Calculated properties

Within r2SCAN+DMFT at 600 K, MgNiGe2O6 (C2/c, No. 15) is found to have a DMFT fractional weight of one magnetic ion species in the states at the poorer gap edge of 0.00 %.

MgV8O20 (Pm, No. 6) was studied in PBEsol+DMFT at 600 K, where its DMFT fractional weight of one magnetic ion species in the states at the poorer gap edge equals 17 %.

Within r2SCAN+DMFT at 600 K, MgV2O5 (Cmcm, No. 63) is found to have a DMFT fractional weight of one magnetic ion species in the states at the poorer gap edge of 84 %.

Within PBEsol+DMFT at 600 K, Co7O2(AsO6)(AsO4) (Imma, No. 74) is found to have a DMFT fractional weight of one magnetic ion species in the states at the poorer gap edge of 0.00 %.

Within r2SCAN+DMFT at 600 K, Rb2Ti4O9 (C2/m, No. 12) is found to have a DMFT fractional weight of one magnetic ion species in the states at the poorer gap edge of 0.00 %.

MgFeGaO4 (P4122) (double counting: following, bands: pbesol, kelvin: 600) was studied in PBEsol+DMFT at 600 K, where its DMFT fractional weight of one magnetic ion species in the states at the poorer gap edge equals 42 %.

Within PBEsol+DMFT at 600 K, Li3MnSbO6 (C2) is found to have a DMFT fractional weight of one magnetic ion species in the states at the poorer gap edge of 68 %.

Li2MnGeO4 (Pmn2_1, No. 31) was studied in PBEsol+DMFT at 600 K, where its DMFT fractional weight of one magnetic ion species in the states at the poorer gap edge equals 0.00 %.

Within r2SCAN+DMFT at 600 K, BaNi4O8 (R-3m, No. 166) is found to have a DMFT fractional weight of one magnetic ion species in the states at the poorer gap edge of 0.00 %.

Gd2Ni2O5 (P4/mmm, No. 123) was studied in r2SCAN+DMFT at 600 K, where its DMFT fractional weight of one magnetic ion species in the states at the poorer gap edge equals 60 %.

Ni2GeO4 (Fd-3m) was studied in r2SCAN+DMFT at 600 K, where its DMFT fractional weight of one magnetic ion species in the states at the poorer gap edge equals 0.00 %.

MgMo2O4 (Fd-3m) was studied in r2SCAN+DMFT at 600 K, where its DMFT fractional weight of one magnetic ion species in the states at the poorer gap edge equals 0.00 %.

Cr2F5 (C2/c, No. 15) was studied in r2SCAN+DMFT at 600 K, where its DMFT fractional weight of one magnetic ion species in the states at the poorer gap edge equals 39 % and its site-averaged persistent magnetic moment μ_Cr in DMFT equals 3.43 Bohr magnetons.

fayalite (Fe2SiO4) was studied in PBEsol+DMFT at 600 K, where its DMFT fractional weight of one magnetic ion species in the states at the poorer gap edge equals 0.00 %.